DFT results

| Formula | Symmetry | Case | Functional | Remark | Result |
|---|---|---|---|---|---|
| HfTi2Fe3Ir3Ga3 | Imm2 | - | r2SCAN meta-GGA | - | crystal density 12.45 g/cc; avg. NN distance r_NN 2.576 angstrom; lattice constant a 4.257 angstrom; cell length b 12.77 angstrom; lattice constant c 6.027 angstrom; mean separation ⟨d⟩ between iridium and its 14 closest neighbors 2.781 angstrom |
| Si2Te2I | P-1 | sheet, 1 layer | HSE06+D3 | - | calculated minimum direct energy gap 2.635 eV |
| TlBr | Cmcm | sheet, 2 layers | TM | - | E_vac − E_CBM 2.58 eV |
| IrCo6Ni | P-6m2 | neutral cobalt-site vacancy (site 1 of 2), supercell of 24 atoms | DFT (PBEsol) | - | electronic density of states near the Fermi level (within about 0.4 eV) 1.174 states/eV per atom; spin polarization near E_F -28.57 %; net spin magnetisation per cell 30.18 Bohr magnetons; largest local spin magnetic moment μ_spin 1.732 Bohr magnetons |
| Al2NP | P-4m2 | substitutional germanium impurity at the nitrogen site, sublattice concentration 1/8 | SCAN+rVV10 | - | electronic density of states near the Fermi level (within about 0.4 eV) 0.094 states/eV per atom |
| Ag3Zn3In | P6_3/m | (0001) slab, 7.0 Å slab | r2SCAN meta-GGA | - | surface energy 0.76 J/m2 |
| Ti8PbO9 | R3m | far pair | optB88-vdW | - | electronic density of states near the Fermi level (within about 0.4 eV) 0.358 states/eV per atom |
| HfFeRhAl | F-43m | (110) slab, 8.6 Å slab | SevenNet-l3i5 (machine-learned potential) | - | surface energy 1.85 J/m2 |
| ordered Mg0.25Cd0.5Zn0.25Te0.75S0.25 | Cm | - | DFT-LDA | doubtful: it includes the strain energy of another functional's geometry | energy relative to the composition-weighted average of MgCd2ZnTe4 and MgCd2ZnS4 in their P-42m forms 28.91 meV/atom |
| V12GaCoRh2 | Fm-3 | - | MACE-MPA-0 (machine-learned potential) | - | volume 13.2 Å³/atom |
| Ba2CaUO6 | P2_1/c | (010) slab, 6.1 Å slab | SevenNet-l3i5 (machine-learned potential) | - | surface energy 0.94 J/m2 |
| CaNi6As4 | P-6m2 | Cu substituting for Ni (11-fold site), 1 in 18 | r2SCAN meta-GGA | - | substitution energy 0.55 eV |
| SrCo2Ga5 | Immm | (100) surface, 9.9 Å film | DFT (PBEsol) | - | work function 3.99 eV |
| MgLa2N2 | I4/mmm | (110) slab, 10.6 Å slab | r2SCAN meta-GGA | - | electronic density of states near the Fermi level (within about 0.2 eV) 0.369 states/eV per atom |
| M-type GdTaO4 | C2/c | Bi substituting for Ta, 1 in 4 | DFT (PBEsol) | - | net spin magnetisation per cell 28 Bohr magnetons; largest local spin magnetic moment μ_spin 6.871 Bohr magnetons |
| Ni3In | P6_3/mmc | - | DFT (PBEsol) | doubtful: two programs disagree under PBEsol | optical reflectance for 589 nm light 60.95 %; imaginary refractive index (589 nm) 3.511 |